{"compound": "In5Sc4Ti", "space_group": "P4/mmm", "method": "r²SCAN+rVV10", "remark": "doubtful: it includes the strain energy of another functional's geometry", "ΔEf [eV per atom]": -0.52}
{"compound": "ilmenite-type O3SnZn", "system": "(11-20) facet, 5.3 Å thick film", "method": "r2SCAN", "surface energy γ [J m⁻²]": 1.30}
{"compound": "La3NSeTe", "space_group": "P2_1/m", "method": "PBEsol", "calculated VBM–CBM gap [eV]": 0.00}
{"compound": "Br4Cs2I2Sn", "space_group": "I4/mmm", "method": "PBEsol", "bulk modulus [GPa]": 11}
{"compound": "TiCrAlC", "space_group": "P-6m2", "system": "(11-20) surface, 7.3 Å film", "method": "LDA", "remark": "doubtful: it includes the strain energy of another functional's geometry", "surface energy γ [J m⁻²]": 3.02}
{"compound": "Hg2MgSSe2", "space_group": "Cmc2_1", "system": "In_Hg center, 1 in every 12 substituted", "method": "LDA", "remark": "doubtful: it includes the strain energy of another functional's geometry", "ΔE_sub [eV]": -0.23}
{"compound": "Al3As6Ga5Sb2", "space_group": "Pm", "system": "Te_Sb center (next to 1 Al and 3 Ga), 1 in every 4 substituted", "method": "r²SCAN-L", "remark": "doubtful: it includes the strain energy of another functional's geometry", "ΔE_sub [eV]": 0.48}
{"compound": "HfNbN2", "space_group": "P-6m2", "system": "Bi substituting for Nb (site 1 of 2), 1 in 12", "method": "PBEsol", "ΔE_sub [eV]": 6.35}